Simulation summary

compound	symmetry	system	theory	remark	result
amorphous SiO2 with a surface OH density of 4.1 nm⁻²	-	etch step (*O)SiF3 + HCl(g) + NH3(g) → *OH + NH3(g) + SiClF3(g) (HCl breaking the last Si-O back bond, with NH3 as the proton's relay; once the site has reacted with 2 HF), at the Si that starts bonded to F at 1.56, F at 1.57, F at 1.57 and O at 1.60 Å, whose 1.60 Å bond breaks, 1.45 nm² cell	HSE06-D3(BJ)//r2SCAN+rVV10 with a ωB97M-V cluster correction	not checked against measurements; one patch of a glass that a learned potential made; one site of one small amorphous model; the surface is metastable, as it has a lower form	reaction energy (from the separated reactants to the separated products) 0.36 eV
polar orthorhombic (Pca21) ZrO2 with Sc on 6.25% of the cation sites and W on 3.12% of the cation sites	-	stress-free, one quasi-random Zr29Sc2WO64 cell	DFT-HSE06	-	mean static permittivity (at fixed strain) 25.7; static permittivity along the long axis a (at fixed strain) 21.1; static permittivity along b (at fixed strain) 27.8; static permittivity along the polar axis c (at fixed strain) 28.2
SiH3CH3* → SiH2CH3* + H* step on Ni-terminated δ-Ni2Si(100), indexed with b < a < c, at an Cl precoverage of 5.7 nm⁻²	-	1.05 nm² cell	RPBE//rev-vdW-DF2	the layer rearranges into a higher form than its reference, and a lower one may exist; the saddle is mainly another motion than the bond's breaking	reverse activation barrier from the separately adsorbed products 0.57 eV
diamond cubic Si	Fd-3m	Sn on Si's site next to Zn on Si's site, in its lowest form at each charge	DFT-HSE06	a charge isn't stable at this strain	transition level above the valence band top at -2% biaxial strain in the (001) plane in the most favourable orientation (-1/-2) 0.892 eV; transition level above the valence band top at +2% biaxial strain in the (001) plane in the most favourable orientation (-1/-2) 0.805 eV
interstitial O near the monoclinic HfO2(001)/amorphous SiO2 interface	-	2.1 Å into the monoclinic HfO2 from interface 1, bonded to 1 O at charge +2, bonded to 1 Hf + 2 Si at charge -2	DFT-HSE06	one site in one model; the defect moves or rebonds away from this site	net spin moment (charge state 0) 0.00 μB; length of the O atom's shortest bond, to Si (charge state 0) 1.586 Å; intrinsic atomic orbital (IAO) charge of the O atom (charge state 0) -0.84 e
Si (Fd-3m) with Mn on 0.781% of the Si sites (3.9×10²⁰ cm⁻³)	-	periodic array of neutral dopants, at the undoped r2SCAN lattice, no spin-orbit coupling	LAK on r2SCAN geometries	not checked against measurements; the valence band edge is ill-defined	shift on doping of the lowest level into which the valence band edge splits (majority spin) -0.133 eV; spectral weight of the lowest level into which the valence band edge splits (majority spin) 77 %; shift on doping of the second-lowest level into which the valence band edge splits (majority spin) 0.755 eV; spectral weight of the second-lowest level into which the valence band edge splits (majority spin) 21 %
gaseous Sc(vinyl)3	-	name: trivinylscandium	ωB97M-V//ωB97X-D3(BJ)	-	change in the cation's energy on relaxing from the neutral's geometry (the cation is rearranged) -3.84 eV
a-In-Ga-O (cation ratio In:Ga = 1:1)	-	O atom (bonded to 1 In and 2 Ga at 1.88 to 2.17 Å), defect-free, quenched sample 6	HSE06 on r2SCAN geometries	such values missed their lab check; a learned potential made the glass	quadrupole coupling C_Q of ¹⁷O 3.24 MHz
a shorted capacitor of wurtzite Al0.67Sc0.33N (0001) between Mo(110) electrodes	-	8 cation planes thick, ordered alloy with zigzag chains of the rarer cation, bcc Mo strained to fit the film, single domain, with In in place of all the outermost cations at its top interface, polarized away from the top interface	r2SCAN+rVV10	not checked against measurements; an interface reacted	out-of-plane electric field in the film (negative if it opposes the polarization) -0.7 MV/cm
Nb3Al	Pm-3n	free-standing 0.64 nm thick (110) film, 7 atomic layers, both faces Nb-terminated and cut 0.92 Å above the next Al layer	PBEsol on rescaled r2SCAN geometries	not checked against measurements	excess energy over the bulk crystal (0 K, surplus atoms referred to Al metal) 0.723 eV/atom; excess energy per nominal surface area (0 K, surplus atoms referred to Al metal) 2.15 J/m²
Rh growth on Rh(100) by thermal ALD with alternating pulses of Rh(Cp)(COD) and O2	-	doses: 10 Pa for 2 s then 100 Pa for 10 s, with 5 s purges, cod: 1,5-cyclooctadiene	a mean-field microkinetic model on RPBE//rev-vdW-DF2 (worse than guessing on published processes)	this model missed its lab check; the model has no sink for the precursor's carbon, so any that stays limits growth; saturation is unsure, as dense layers rebuild the surface; no growth of Rh; that may be false, as this functional puts deposition too far uphill	net Rh growth per cycle (200 °C) 0.00 atoms/nm²; net Rh growth per cycle (300 °C) 0.00 atoms/nm²
cubic Y2O3	Ia-3	Ti on Y's site, on the Y site with 6 O neighbours at a mean 2.28 Å, net spin 1 μB at charge +2 and 0 μB at charge +1, in a metastable form at charge +1	HISS + one-dimensional multiphonon theory with HSE06 coupling	the host also self-traps holes; such values missed their lab check badly, and real capture can be far faster	direct multiphonon capture cross-section at 300 K (hole capture at charge +1) 2.5e-20 cm²
(100)-oriented aluminum with 0.8 × 10¹⁴ fluorine atoms/cm² added to its bare surface	-	recoil ejection of F from the surface, kick along the outward normal to the F atom, which has 2 F-Al bonds to the surface and is outermost, 1.27 nm² cell at 0 K, one trajectory after a recoil of 5.873 eV	r2SCAN molecular dynamics	the fragment may still share charge with the slab where its flight was stopped	force pulling the F back (at 7.15 fs) 2.21 eV/Å; force pulling the F back (at 15.15 fs) 2.31 eV/Å; force pulling the F back (at 22.84 fs) 1.79 eV/Å; force pulling the F back (at 33.65 fs) 1.30 eV/Å; force pulling the F back (at 46.44 fs) 0.69 eV/Å; force pulling the F back (at 58.4 fs) 0.32 eV/Å
monoclinic HfO2	P21/c	Ba on Hf's site next to a vacancy of O, charge 0, on the O site with 3 Hf at 2.04 to 2.14 Å, atom: Ba with 8 O at 2.38 to 3.24 Å, part of the defect	PBEsol ΔSCF on r2SCAN geometries	such values missed their lab check, which had only other elements	core-level Ba 3d binding-energy shift (relative to Ba on Hf's site at charge -2) 1.76 eV
gaseous ethylene glycol	-	C atom (bonded to 2 H, O and C; one of 2 alike), isolated molecule	all-electron r2SCAN ΔSCF on r2SCAN+rVV10 geometries	-	core-level C 1s binding-energy shift (relative to C bonded to 4 H in gaseous CH4) 1.43 eV
Si2CN4	No. 41	ruthenium dopant on a carbon site	DFT-HSE06	less sure for a partly filled d or f shell; a charge may not be stable; the carriers may be the host's own; the host's gap may be too narrow	transition level above valence band (+2/+1) 0.04 eV; transition level below conduction band (+2/+1) 5.74 eV
bare Si0.5Ge0.5(100), with buckled dimers (p(2×2))	-	surface Ge atom (bonded to 3 Si, and to Si of the adsorbate; 0.5 Å below the adsorbate-free surface's top heavy atom) beside reacted SiCl4 (split into Cl3Si (on Ge) and Cl (on Si)), coverage 0.82 per nm²	r2SCAN+rVV10	one random arrangement of the alloy; other products may be lower	shortest bond length Ge-Si 2.40 Å; longest bond length Ge-Si 2.45 Å; bond length Ge-Si (to the adsorbate) 2.35 Å
amorphous In-Ga-Zn oxide (In:Ga:Zn = 2:2:1)	-	O atom (of a hydroxyl; neighbours Ga at 1.86 Å (which has 4 O), In at 2.09 Å (6 O); H at 1.034 Å; 1.03 Å from the defect) at interstitial H (charge +1; as a hydroxyl; nearest metals Ga at 2.5 Å, Ga at 2.5 Å, In at 2.6 Å, Ga at 2.7 Å and In at 3.1 Å), 1 eV broadening, energy scale calibrated to ZnO's measured peak	r2SCAN with half a core hole	such values missed their lab check; a learned potential made the glass	onset of the O K-edge absorption (where the cross-section reaches 0.25 Mb) 533.44 eV; centroid of the O K-edge absorption (over 528 to 548 eV) 540.44 eV; peak energy of the O K-edge absorption (1st of 3 peaks) 538.1 eV; peak energy of the O K-edge absorption (2nd of 3 peaks) 540.9 eV; peak energy of the O K-edge absorption (3rd of 3 peaks) 543.0 eV
wurtzite AlN	-	complex of a germanium dopant on an aluminum site and interstitial nitrogen, charge -1, spin 1/2, about Cs symmetry, nucleus: Al with 4 N at 1.87 to 1.89 Å, 3.21 Å from the atom with the most spin, mean of 2 alike	DD-PBE0 on HSE06 geometries	this charge is never the stable one; the isotropic part lacks core polarization	isotropic ²⁷Al hyperfine coupling a 8.38 MHz; axial ²⁷Al hyperfine coupling b (A∥ = a + 2b) 1.34 MHz
α-quartz GeO2	P3121	B on Ge's site, net spin 2 μB at charge +1 and 1 μB at charge 0, in a metastable form at charge 0	DD-r2SCAN	the same atoms are lower as another defect; such values missed their lab check	vertical emission energy if radiative (electron capture at charge +1) 4.35 eV; vertical photoionization energy (electron release from charge 0) 7.52 eV; vertical emission energy if radiative (hole capture at charge 0) 0.30 eV; vertical photoionization energy (hole release from charge +1) 3.47 eV
ordered Hf0.5Zr0.5O2	No. 7	complex of a scandium dopant on a hafnium site and an yttrium dopant on a hafnium site, an ordered alloy, in its lowest form at each charge	DFT-r2SCAN	the pair may not be bound; its two charges lie on unlike sites or axes; not checked against measurements	transition level above valence band (0/-2) 0.16 eV; pressure coefficient of the transition level's height above the valence band (0/-2) -12 meV/GPa; pressure coefficient of the transition level's depth below the conduction band (0/-2) 25 meV/GPa
Nb_3 cluster on the clean W-terminated WC(0001) surface	-	lowest form found, unreacted with the surface	DFT-PBEsol	the same calculation in r2SCAN+rVV10 missed its lab check	binding energy per atom against isolated adatoms (positive if bound) 0.47 eV; energy to detach one atom as an isolated adatom 0.73 eV; energy per atom relative to the bulk metal 0.75 eV
reaction AlH(CH3)2* → AlH(CH3)* + CH3* on Al/Ni-terminated NiAl(110) precovered with 2.4 dmap per nm²	-	1.64 nm² cell, dmap: 1-dimethylamino-2-propoxide	harmonic transition-state theory on RPBE//rev-vdW-DF2	the layer rearranges into a lower form than its reference; the layer has a lower arrangement that the search missed	log10 of the backward rate constant in s⁻¹ (300 °C, per site at unit coverages) 8.4
In	I4/mmm	body-centred tetragonal structure, in shear on (011) along [100], other stresses relaxed	DFT-PBEsol	in r2SCAN the structure is unstable, or nearly so, even before it's strained; so low a stress is rough, and there may be a later peak	true shear stress (at 1.4% shear strain) 0.07 GPa; true shear stress (at 2.4% shear strain) 0.11 GPa; true shear stress (at 3% shear strain) 0.13 GPa; true shear stress (at 3.5% shear strain) 0.14 GPa